Computed values

## U2N3 (space group P-3m1), (0001) surface, 17.0 Å film
rVV10 results
average DOS within approximately ±0.2 eV of the Fermi level: 0.975 states/eV per atom
spin polarization near the Fermi level: 97.35 %
maximum atom-resolved spin moment: 1.209 μB

## Ti2TaIr (space group P4/mmm)
HSE03 results
average DOS within approximately ±0.2 eV of the Fermi level: 0.614 states/eV per atom
mean Fermi velocity ⟨vF⟩: 4.765 10⁵ m/s